compound; symmetry; case; method; result
SiZr₂N; Immm; -; AM05; "density of states within about 0.2 eV of the Fermi energy 0.557 states/eV per atom; average Fermi velocity 3.544 10⁵ m/s"
GeClF3; Cmc21; at 3 GPa; TASK; electron effective mass m* 0.87 m_e